Calculated properties

Formula; Symmetry; System; Method; Remark; Result
CoAuCuIn; F-43m; -2.4% biaxial strain in the (110) plane; DFT (LDA); -; "ρ 13.28 g/cm³; average nearest-neighbour interatomic distance 2.560 Å; minimum distance from In to its nearest neighbors 2.557 Å; maximum first-shell In–neighbour separation r_max 2.651 Å"
perovskite lanthanum titanium trioxide; No. 62; +1.5% biaxial strain in the (001) plane, other dimensions held; DFT-PBEsol; doubtful: the average over energy may be far from the value at the Fermi level itself, and can even change the other way; electronic density of states near the Fermi level (within about 0.4 eV) 0.451 states/eV per atom
ilmenite-type magnesium metagermanate; -; -0.75% uniaxial strain along [11-20]; PET-MAD-S 1.6 (machine-learned potential); -; "elastic strain energy 0.532 meV per atom; uniaxial stress (+ tensile, − compressive) -2.315 GPa"
Ca3Zn6As3BiP2; No. 157; +0.8% uniaxial strain along [11-20]; DFT-PBE; -; volume per atom 21.9 Å3/atom